{"formula": "VOF₂", "sg": "Cc, #9", "xc": "Boltzmann equation in the hybrid HSE06", "remark": "without scattering by spins", "lattice thermal conductivity anisotropy κ_max/κ_min at room temperature (HSE06)": 1.52, "smallest principal value of the lattice thermal conductivity tensor at room temperature (HSE06) [W/(m K)]": 5.05, "mean phonon thermal conductivity at room temperature from Boltzmann transport with the HSE06 hybrid functional [W/(m K)]": 6.37}
{"formula": "Ba₂Cu₃O₅ (barium copper oxide)", "sg": "Cmmm, #65", "xc": "Boltzmann equation in the hybrid HSE06", "remark": "without scattering by spins", "lattice thermal conductivity anisotropy κ_max/κ_min at room temperature (HSE06)": 2.14, "smallest principal value of the lattice thermal conductivity tensor at room temperature (HSE06) [W/(m K)]": 3.15, "mean phonon thermal conductivity at room temperature from Boltzmann transport with the HSE06 hybrid functional [W/(m K)]": 4.99}
{"formula": "GeV₃O₉", "sg": "Cc, #9", "xc": "Boltzmann equation in the hybrid HSE06", "remark": "without scattering by spins", "lattice thermal conductivity anisotropy κ_max/κ_min at room temperature (HSE06)": 1.3, "smallest principal value of the lattice thermal conductivity tensor at room temperature (HSE06) [W/(m K)]": 1.84, "mean phonon thermal conductivity at room temperature from Boltzmann transport with the HSE06 hybrid functional [W/(m K)]": 2.06}